Computed values

r²SCAN+rVV10//rev-vdW-DF2 run on CuAl2 [I4/mcm], (310) surface, outer planes as cut: Cu2/Al/Al/Al at depths of 0.0/0.3/0.4/1.6 Å, axes: 6.0 × 6.0 × 4.9 Å (remark: not checked against measurements) finished: work function = 4.2 eV
transition-state theory on HSE06-D3(BJ)//r²SCAN+rVV10 run on a-Ta2O5 surface, OH coverage 4.7 nm⁻², reaction O-Hf(NEtMe)3* + H2O → O-Hf(NEtMe)2(OH)* + HNEtMe (co-reactant's ligand exchange; following O-H* + Hf(NEtMe)4 → O-Hf(NEtMe)3* + HNEtMe; the grafted Hf is bonded to one O and one OH of the surface), 1.27 nm² supercell (remark: r2SCAN+rVV10 missed its lab check on barriers; a barrierless path may exist; a higher saddle may lie on the way; one patch of a glass that a learned potential made) finished: log10 of the rate constant of crossing the barrier in s⁻¹ (from the adsorbed state, 300 °C) = 5.7, log10 of the rate constant of crossing the barrier in s⁻¹ (from the adsorbed state, 400 °C) = 6.7
r²SCAN+rVV10 run on (0001) surface of LaF3, ligand transfer F* + BCl3 → Cl* + BFCl2, which hands Cl to a top La atom (originally bonded to 9 F), 1.33 nm² supercell finished: Bader charge of the reacting La atom at the transition state = 2.37 e, Bader charge of the reacting F atom at the transition state = -0.86 e, Bader charge of the reacting B atom at the transition state = 2.19 e, Bader charge of the reacting Cl atom at the transition state = -0.69 e
harmonic transition-state theory on RPBE//rev-vdW-DF2 run on elementary step AlBr2Cl* + * → AlBr2* + Cl* on Al3Ta(110) with Al termination (remark: no saddle was found on the path) finished: log10 of the forward rate constant in s⁻¹ (200 °C) = 10.2, log10 of the forward rate constant in s⁻¹ (300 °C) = 10.9, log10 of the forward rate constant in s⁻¹ (400 °C) = 11.3, log10 of the reaction probability per collision from the gas (300 °C) = 0.0
HSE06 on r²SCAN+rVV10 geometries run on (010) 180° DW in polar Pca21-phase Hf0.5Zr0.5O2, with the tetragonal pattern reversed and the polar layers in register, which is locally Pbca, cations ordered in planes that alternate along c, at +2% biaxial strain across the polar axis (remark: not checked against measurements) finished: calculated band gap (of a single domain, on the supercell's k-mesh) = 5.6 eV, calculated band gap (with the walls, on the supercell's k-mesh) = 5.5 eV, valence band edge relative to a single domain's = -0.01 eV, conduction band edge relative to a single domain's = -0.09 eV
HISS run on beta-silicon nitride [P63/m, #176], defect pair of a N vacancy and a Si-on-N antisite defect, N sites: CN = 3 to Si, d_avg = 1.74 Å, and CN = 3 to Si, d_avg = 1.74 Å, M = 0 μB (q = 0), 1 μB (q = -1), metastable at q = 0 (remark: one charge is never the lowest (negative U); such values missed their lab check) finished: relaxation energy (charge 0, from the geometry of charge -1) = 0.80 eV, Huang Rhys factor (charge 0, from the geometry of charge -1) = 19, effective phonon energy (charge 0, along the 0/-1 configuration coordinate) = 34 meV, relaxation energy (charge -1, from the geometry of charge 0) = 0.80 eV, Huang Rhys factor (charge -1, from the geometry of charge 0) = 20, effective phonon energy (charge -1, along the 0/-1 configuration coordinate) = 32 meV
r²SCAN+rVV10 run on single Mn atom adsorbed on clean TiN(111) with Ti as the outermost layer, before reaction with the surface (remark: this method missed its lab check; the slab's magnetism may be an artefact) finished: binding energy against the free atom (positive if bound) = 3.05 eV
r²SCAN+rVV10 run on AlMe2Cl adsorbed on bare bixbyite Y2O3(111), coverage 0.52 × 10¹⁴ cm⁻², molecular state (remark: partly dissociated, with a bond stretched by over 18%) finished: shortest bond from adsorbate Cl to surface Y = 2.88 Å, shortest bond from adsorbate Al to surface O = 1.77 Å, largest change in Al-Cl bond length on adsorption = 0.441 Å, largest change in Al-C bond length on adsorption = 0.016 Å
DD-RSH-CAM run on orthorhombic germanium selenide, N dopant on a Se site (remark: not converged with the cell's size; a charge may not be stable; this method missed its lab check) finished: transition level above valence band (+1/0) = 0.06 eV, transition level below conduction band (+1/0) = 1.23 eV, transition level above valence band (0/-1) = 0.18 eV, transition level below conduction band (0/-1) = 1.12 eV
scalar-relativistic r²SCAN run on isolated system of one neutral aluminum atom and one neutral gold atom, positive sign corresponds to δ+ on Au, lowest electronic state obtained finished: dipole moment (0.6 Å apart) = 0.87 D, dipole moment (0.7 Å apart) = 1.80 D, dipole moment (0.8 Å apart) = 2.53 D, dipole moment (0.9 Å apart) = -0.91 D, dipole moment (1 Å apart) = 0.74 D, dipole moment (1.1 Å apart) = -0.12 D
HSE06 run on bixbyite indium oxide [Ia-3, #206], Hg dopant on an In site, most favourable atomic arrangement for each defect charge (remark: not checked against measurements) finished: change in formation energy at a hydrostatic volume change of -1.5% (charge +1, Fermi level at the valence band top) = 59 meV, change in formation energy at a hydrostatic volume change of +1.5% (charge +1, Fermi level at the valence band top) = -62 meV, change in formation energy at -2% biaxial strain in the (001) plane in the most favourable orientation (charge +1, Fermi level at the valence band top) = 86 meV, change in formation energy at +2% biaxial strain in the (001) plane in the most favourable orientation (charge +1, Fermi level at the valence band top) = -113 meV, change in formation energy at -1% strain under uniaxial stress along [110] in the most favourable orientation (charge +1, Fermi level at the valence band top) = -54 meV, change in formation energy at +1% strain under uniaxial stress along [110] in the most favourable orientation (charge +1, Fermi level at the valence band top) = -79 meV
rev-vdW-DF2 run on elementary step SiHOCH(CH2N(CH3)2)(CH3)* → dmap* + SiH* on NiSi(111) with Ni/Si termination, dmap: 1-dimethylamino-2-propoxide (remark: the saddle has no imaginary mode on a rigid slab; the barrier may be too low, as DFT didn't follow the whole path) finished: O-Si distance in the transition state (breaking bond) = 2.15 Å, net Bader charge on the adsorbate in the transition state = -0.52 e, zero-point correction to the forward barrier = -0.02 eV
r²SCAN on r²SCAN+rVV10 geometries run on α-cristobalite SiO2(101) with OSiMe3 and OH coverages of 2.4 and 2.4 nm⁻², reacted Sn(NMe2)4 (split into C4H12N2Sn (with no bond to the surface), C2H6N (on Si) and C3H9N (with CH3 from the slab, with no bond to the surface)), adsorption density 0.61 nm⁻² (remark: one of several forms of this termination; other products may be lower) finished: shift of the vacuum level by the adsorbate (relative to the adsorbate-free surface) = -0.21 eV
ωB97X-D3(BJ) run on transition state of the gas-phase ligand exchange Si(CH3)3(N(CH3)2) + SiH2Cl2 → SiCl(CH3)2(N(CH3)2) + SiH2ClCH3, reaction path with 2S+1 = 1 finished: Si-C distance (breaking bond) = 2.69 Å, Si-C Mayer bond order (breaking bond) = 0.19, Si-Cl distance (breaking bond) = 2.37 Å, Si-Cl Mayer bond order (breaking bond) = 0.66, Si-Cl distance (forming bond) = 3.38 Å, Si-Cl Mayer bond order (forming bond) = 0.13
PBEsol ΔSCF on r²SCAN+rVV10 geometries run on bare Cu(111), O atom (bonded to C, and to 2 Cu of the surface) of intact adsorbed HCHO, coverage 1.14 per nm² finished: core-level O 1s binding energy (from the Fermi level, calibrated to one measured line) = 530.59 eV
scalar-relativistic CCSD(T) run on isolated system of one neutral nitrogen atom and one neutral indium atom, lowest potential curve found, separated-atom asymptote set to zero (remark: not checked against measurements) finished: interaction energy (0.45 Å apart) = 966.7 eV, interaction energy (0.5 Å apart) = 715.9 eV, interaction energy (0.6 Å apart) = 396.9 eV, interaction energy (0.7 Å apart) = 228.4 eV, interaction energy (0.8 Å apart) = 136.9 eV, interaction energy (0.9 Å apart) = 84.42 eV
HSE06-D3(BJ)//r²SCAN+rVV10 run on hydroxylated monoclinic ZrO2(-111), with 4.5 bridging OH per nm², H2 adsorbed on a full inhibitor layer of butanal (bound by butanal + H* → C4H9O*; 3.0 per nm²), 1.33 nm² cell (remark: r2SCAN+rVV10 missed its lab check on layers' densities and losses; the reference surface relaxed to a lower form) finished: molecular adsorption energy (negative if bound) = -0.12 eV
RPBE//r²SCAN+rVV10 run on bare (0001) face of ruthenium, reaction Ru(acac)2(CO)2 → Ru(acac)2(CO)* + CO* (Ru(acac)2(CO)2 = bis(acetylacetonato)dicarbonylruthenium), surface cell area 1.57 nm² (remark: not checked against measurements) finished: reaction energy (from the separated reactants to the adsorbed products, with the surface annealed) = 0.06 eV
r²SCAN + Boltzmann transport with a constant mean free path run on Pd2Tl [Pnma], r2SCAN structure, axes b < a < c (remark: not checked against measurements) finished: transverse orbital magnetoresistance Δρ/ρ (averaged over three axes, with field times mean free path at 100 T nm) = 2.4 %, transverse orbital magnetoresistance Δρ/ρ (averaged over three axes, with field times mean free path at 1000 T nm) = 52 %, longitudinal orbital magnetoresistance Δρ/ρ (averaged over three axes, with field times mean free path at 100 T nm) = 1.6 %, longitudinal orbital magnetoresistance Δρ/ρ (averaged over three axes, with field times mean free path at 1000 T nm) = 31 %
scalar-relativistic CCSD(T) run on isolated system of one neutral phosphorus atom and one neutral cobalt atom, lowest potential curve found, separated-atom asymptote set to zero (remark: not checked against measurements) finished: interaction energy (1.1 Å apart) = 32.90 eV, interaction energy (1.2 Å apart) = 19.96 eV, interaction energy (1.3 Å apart) = 11.56 eV, interaction energy (1.4 Å apart) = 6.181 eV, interaction energy (1.5 Å apart) = 2.758 eV, interaction energy (1.6 Å apart) = 0.672 eV
one-shot HSE06 on r²SCAN+rVV10 orbitals and geometries run on a free-standing (110) film of 8 cation layers cut from cubic (fluorite, Fm-3m) CeO2, with 2 × (O added as a peroxide) on each face per 42 Å² cell (remark: not checked against measurements) finished: surface energy (mean of both faces, relative to the crystal and free O2 at 0 K) = 1.5 J/m², energy relative to the bulk cubic (fluorite, Fm-3m) phase and free O2 at 0 K = 482.8 meV per cation, energy change from the bare film (per O added as a peroxide, taking up O2, negative if favorable) = 0.420 eV, change in ionisation energy from the bare film (from the bulk band edge, mean of both faces) = 1.30 eV
ωB97X-D3(BJ) run on gaseous IrO(OH), name: hydroxooxoiridium finished: zero-point energy = 0.430 eV
HSE06 run on ferroelectric lithium niobate [R3c, #161], Mo dopant on a Li site (remark: a further charge may be stable) finished: highest stable charge = 5 e, lowest stable charge = -1 e
r²SCAN with semicore states run on amorphous In-Zn-O with In:Zn = 1:3, O atom (bonded to 1 In and 4 Zn at 1.95 to 2.27 Å), defect-free, melt-quenched sample 4 (remark: such values missed their lab check; a learned potential made the glass) finished: quadrupole coupling C_Q of ¹⁷O = 1.27 MHz
r²SCAN ΔSCF on r²SCAN+rVV10 geometries run on adsorbate-free W (110) facet, C atom (in C2H5; bonded to 2 H and C, and to 3 W of the surface; one of 2 alike) of reacted AlEt3 (split into C2H5Al (on W) and 2 × C2H5 (on W)), adsorption density 0.88 nm⁻² (remark: its lab check passed, but had no case like this; other products may be lower) finished: core-level C 1s binding energy (from the Fermi level, calibrated to one measured line) = 284.98 eV
r²SCAN run on H at the coincidence interface of Ru(0001) with bcc Ta(110), most stable site, one solute atom per 0.76 nm², matched at 6:5 surface cells, rotated by 19.5°, Ta strained by 0.2% and -1.8% (remark: an idealized interface, with no sites tried inside the Ta) finished: shortest H-Ta distance from the solute = 1.92 Å, Bader charge of the H solute = -0.72 e, Voronoi volume of the H solute = 10.3 Å³
LDA run on wurtzite GaN doped with 4.17% B on the cation sites, (0001) film, +1% biaxial strain, one Ga46B2N48 SQS, lowest-barrier unconstrained switching path found, 48 f.u. (remark: not checked against measurements) finished: switching barrier = 111.3 meV per formula unit
optB88-vdW//rev-vdW-DF2 run on the reaction BH2I* → BHI* + H* on Mo(321) (remark: not checked against measurements) finished: reaction energy (each species adsorbed separately) = 0.10 eV
GGA-PBEsol run on rutile TiO2 with 2 Al for Ti and 1 O vacancy in 8 formula units, lowest arrangement found, stress-free, space group Cm, the ideal rutile cell's axes a ≤ b (remark: the same calculation in PBEsol on the r2SCAN+rVV10 structure missed its lab check; a lower form of the rutile cell exists) finished: optical permittivity along a = 5.51, optical permittivity along b = 5.51, optical permittivity along c = 6.46
ωB97M-V without VV10//ωB97X-D3(BJ) run on gaseous SiH2(py), name: dihydrido(pyridine)silicon (remark: not checked against measurements) finished: mean static electronic polarizability = 16.6 Å³
r²SCAN-D4//ωB97X-D3(BJ) run on gas-phase reaction between MoO2Br2 and SiCl2 yielding the insertion product MoO2(SiBrCl2)Br (remark: the same calculation in ωB97M-V missed its lab check on transition metals' reaction enthalpies; a species has a lower, rearranged form) finished: reaction enthalpy at 298 K = -112.8 kJ/mol
ωB97X-D3(BJ) run on the gas-phase abstraction Ta((CH3)3CN)(N(CH3)2)3 + H → Ta((CH3)3CN)(CH3NCH2)(N(CH3)2)2 + H2 finished: reaction entropy at 298 K and 1 bar = 36.4 J/(mol K), zero-point contribution to the reaction enthalpy = -10.8 kJ/mol